Simulation summary

With rev-vdW-DF2, we obtain for the reaction TiCl4* + Al* → TiCl3* + AlCl* on Al-terminated γ-TiAl(110) (remark: this method puts whole depositions too far uphill) a reaction energy E_rxn, non-interacting separate adsorbates of -0.37 eV.
With scalar-relativistic CCSD(T), we obtain for an isolated pair of neutral Na and Zn atoms (lowest electronic state found, head-on collision, by centre-of-mass energy) (remark: not checked against measurements) a closest-approach distance at 1000 eV of 0.4327 Å and a closest-approach distance at 3000 eV of 0.2852 Å.
Calculations on the C–Ga complex (C_Si–Ga_Si) in low quartz (silicon(IV) oxide) (charge state 0, C1 symmetry) with RPBE at r2SCAN's lattice yield a shortest C–O bond length at the defect of 1.246 Å.
Calculations on one He atom in Zr2Al2O7 glass with transition-state theory on PBE0-D3(BJ) on r2SCAN+rVV10 geometries (remark: not checked against measurements; a learned potential made the glass; uncertain by an order of magnitude or more; a real film may be far more permeable) yield a lg P at 25 °C (permeability P in mol/(m·s·Pa), dilute permeant, median over 5 cells) of -47.2, a lg P at 200 °C (permeability P in mol/(m·s·Pa), dilute permeant, median over 5 cells) of -34.7 and a lg P at 400 °C (permeability P in mol/(m·s·Pa), dilute permeant, median over 5 cells) of -28.4.
With RPBE, we obtain for the Σ11 (554)/(-1-18)[1-10] asymmetric tilt grain boundary in fcc Al (remark: the same calculation in r2SCAN missed its lab check) an excess energy of the grain boundary per unit area of 0.351 J/m2.
With rev-vdW-DF2, we obtain for tetragonal tungsten silicide a harmonic formation enthalpy at 298 K of -0.296 eV atom⁻¹.
With CCSD(T)//PBE0-D3(BJ), we obtain for the gas-phase reaction COF2 → COF + F a ΔH_diss(298 K) of the bond of 502.9 kJ mol⁻¹.
Calculations on cleavage of the Si–O bond in Si(CH3)2(OH)-OSi(OH)3, a molecular model of low-k organosilicate glass, by aqueous H3PO4 (direct reaction in 1 M etchant without forming an adduct, 3 extra explicit solvent waters) with r2SCAN-D4/SMD//B3LYP-D4 (remark: this method missed its lab check; the change with temperature is unreliable) yield a lg(k/s⁻¹) per bond from Eyring theory at 80 °C and c(etchant) = 1 mol/L of -2.2 and a lg(k/s⁻¹) per bond from Eyring theory at 160 °C and c(etchant) = 1 mol/L of -1.4.
With ωB97M-V without VV10//ωB97X-D3(BJ), we obtain for gaseous N2O (name: nitrous oxide) an electric dipole moment of 0.18 D and a static electronic polarizability (α_xx + α_yy + α_zz)/3 of 2.88 Å3.
With HSE06-D3(BJ)//r2SCAN+rVV10, we obtain for the ligand transfer Cl* + HCOOH → HCOO* + HCl, which hands HCOO to a top Co atom (originally bonded to 5 Cl) on CoCl2(10-14) (1.49 nm² cell) (remark: not checked against measurements) an E_ads before reaction (negative = bound) of -0.82 eV, an energy of the separated products relative to the separated reactants of 0.47 eV, a ΔE from separated reactants to adsorbed products, prior to desorption of 0.19 eV and an E_des of the gaseous product of 0.28 eV.
With RPBE//r2SCAN+rVV10, we obtain for the reaction ZnEt2 → ZnEt* + Et* (ZnEt2 = diethylzinc) on bare TiN(100) (1.16 nm² cell) (remark: not checked against measurements) an E(adsorbed products) − E(separated reactants) of 0.89 eV.
With ωB97X-D3(BJ), we obtain for the silylation channel of the gas-phase AlH(CH3)2 + SiH2Cl2 reaction leading to AlH(SiHCl2)(CH3) + CH4 an activation entropy ΔS‡ at 298 K and 1 bar for the singlet pathway from isolated reactants of -161.1 J/(mol K) and a zero-point energy of the singlet transition state relative to the separated reactants of 1.9 kJ mol⁻¹.